crystal  space group  case  functional  remark  result
LaPdGa3(100) slab  I-4m2, tetragonal  t_film = 8.5 Å  LDA  -  D(E) averaged from about 0.2 eV below to about 0.2 eV above EF 0.423 states/eV per atom
La3Ga(111) slab  Pm-3m, cubic  t_film = 5.7 Å  GGA-PBE  -  D(E) averaged from about 0.2 eV below to about 0.2 eV above EF 1.299 states/eV per atom
SrIn2(10-10) slab  P63/mmc, hexagonal  t_film = 8.7 Å  RPBE+D3  -  D(E) averaged from about 0.2 eV below to about 0.2 eV above EF 0.840 states/eV per atom
Ru  -  (111) film, about 11 Å thick, with Rh for the outermost Ru  GGA-PBEsol  -  D(E) averaged from about 0.2 eV below to about 0.2 eV above EF 1.317 states/eV per atom
rock-salt HfC  Fm-3m  (001) surface, 16.3 Å film  GGA-PBEsol  -  D(E) averaged from about 0.2 eV below to about 0.2 eV above EF 0.130 states/eV per atom
BaSi(100) slab  Cmcm, orthorhombic  t_film = 9.9 Å  SCAN  -  D(E) averaged from about 0.2 eV below to about 0.2 eV above EF 0.693 states/eV per atom
NaBi  -  (110) slab, slab thickness ca. 12 Å, Miller indices {100} in the underlying cubic lattice, Cd substitution at the outermost Na positions  PBE+rVV10L  doubtful  D(E) averaged from about 0.2 eV below to about 0.2 eV above EF 0.354 states/eV per atom
TiGeSi(100) slab  Fdd2, orthorhombic  t_film = 7.3 Å  GGA-PBE  -  D(E) averaged from about 0.2 eV below to about 0.2 eV above EF 0.791 states/eV per atom
delta′-Ti2N(001) slab  -  t_film = 11.0 Å  r²SCAN  -  D(E) averaged from about 0.2 eV below to about 0.2 eV above EF 0.525 states/eV per atom
PtSeTe  P3m1, trigonal  two-dimensional crystal, 3L  r²SCAN+D3(BJ)-ATM  -  D(E) averaged from about 0.2 eV below to about 0.2 eV above EF 0.197 states/eV per atom
Hf4ZrC2N3(010) slab  Imm2, orthorhombic  t_film = 9.2 Å  GGA-PBE  doubtful  D(E) averaged from about 0.2 eV below to about 0.2 eV above EF 0.176 states/eV per atom
L10 NiFe(110) slab  -  t_film = 7.0 Å  WC  -  D(E) averaged from about 0.2 eV below to about 0.2 eV above EF 1.027 states/eV per atom; spin polarization near EF -67.52 %; largest atomic spin magnetic moment 2.888 Bohr magnetons